According to RPBE ΔSCF on r2SCAN+rVV10 geometries, a surface Cu atom (bonded to 9 Cu, and to N of the adsorbate; 0.1 Å above the adsorbate-free surface's top heavy atom; one of 4 alike) beside the adsorbed product of the step N2H4 → NH2* + NH2* (N2H4 dissociates at its N-N bond) on Cu(111) (clean surface) (adsorbed at a surface density of 1.14 × 10¹⁴ per cm²) (remark: the product may have lower forms) has a Cu 2p3/2 core-level binding energy relative to EF (calibrated against one experimental peak) of 932.52 eV and a Cu 2p3/2 relative binding energy (substrate line set to zero) of -0.29 eV. At the HSE06 level, interstitial O near the interface of SiO2 with the ±c faces of 4H-SiC (0.3 Å into the 4H-SiC from interface 1, the Si face, (0001), of 4H-SiC against SiO2, bonded to 1 C + 1 Si at charge 0, bonded to 2 Si at charge -2, Fermi level at the VBM of 4H-SiC, against O2 molecules) (remark: one site in one model; its rebonding leaves an atom further out short of a bond; not checked against measurements) shows a formation energy of the -1 charge state of 2.65 eV. At the r²SCAN level, a Si vacancy near the interface of Si3N4 on Si(111) (0.7 Å into the Si from interface 1, at a site bonded to 1 N + 3 Si) (remark: one site in one model; shallow levels aren't counted; a nearby site is lower; a lower state of another sort isn't counted; the defect moves or rebonds away from this site; includes a wider rearrangement of the stack) shows a q(EF = E_VBM), Si of 2 e and a stable charge state at the Si CBM of -1 e. According to r²SCAN, an O atom (bonded to 2 In, 1 Ga and 1 Zn; 3.85 Å from the defect) at an O vacancy holding one H (charge -1; as H on metal; the missing O was bonded to 4 In; nearest metals In at 1.5 Å, In at 2.1 Å, In at 2.2 Å, In at 2.5 Å and Zn at 3.7 Å) in amorphous multicomponent oxide with In, Ga and Zn cations in a mole ratio of 5:1:6 (remark: such values missed their lab check; a learned potential made the glass; it may ionize in a larger cell; metals trap two of the electrons, and in HSE06 such forms are almost never as stable as charge +1) has a ¹⁷O quadrupole coupling C_Q (eQV_zz/h) of -2.82 MHz and an electric field gradient asymmetry parameter of 0.53.